At the PBEsol on r²SCAN+rVV10 geometries level, a short-circuited CoSi$_2$(111)/GaN(0001)/CoSi$_2$(111) capacitor with a wurtzite film and Si-terminated electrodes (8-cation-layer film, CaF2-type CoSi$_2$ strained to the film lattice, abrupt monodomain model) (remark: the same calculation in r2SCAN+rVV10 missed its lab check; an electrode reconstructed; a band edge is near the Fermi level in r2SCAN+rVV10, so carriers may spill into the film; includes any change in the interface's bonding) shows a change in the electron barrier on polarization switching (pointing away from the electrode minus toward it) of -0.82 eV.